Computed values

When the transition state of the gas-phase reaction MoH2Cp2 + C6H5OH → MoH2(OC6H5)Cp + CpH (singlet path; second reactant: a molecular model of a phenolic hydroxyl; surface modeled: an oxidised carbon mask, or a resist) is calculated with ωB97X-D3(BJ), the r(H–C) for the bond being formed is 1.36 angstrom and the MBO(H···C) for the bond being formed is 0.53.
When the product complex of the gas-phase protolysis Co(EtCp)2 + N2H4 → Co(NH2NH)(EtCp) + EtCpH (doublet; EtCpH: 1-ethylcyclopentadiene) is calculated with ωB97X-D3(BJ), the H–C distance (bond formed in the reaction) is 1.11 angstrom and the Mayer bond order of the new H–C bond made by the reaction is 0.90.
We ran ωB97X-D3(BJ) on the transition state of the gas-phase protolysis Rh(CH2CHCH2)3 + CH3C(O)OH → Rh(CH2CHCH2)2(CH3C(O)O) + CH3CHCH2 (singlet path) and found that its r(H–C) for the bond being formed is 1.45 angstrom and its MBO(H···C) for the bond being formed is 0.39.
When the product complex of the gas-phase protolysis MoHCp(CO)3 + N2H4 → MoH(NH2NH)(CO)3 + CpH (2S+1 = 1) is calculated with ωB97X-D3(BJ), the H–C distance (bond formed in the reaction) is 1.10 angstrom and the Mayer bond order of the new H–C bond made by the reaction is 0.90.
We ran ωB97X-D3(BJ) on the reactant complex (RC) of the protolysis Sn(CH₃)₂(OH)₂(g) + H₂O(g) → Sn(CH₃)(OH)₃(g) + CH₄(g) (2S+1 = 1) and found that its H–C distance (bond formed in the reaction) is 3.47 angstrom and its Mayer bond order of the new H–C bond made by the reaction is 0.00.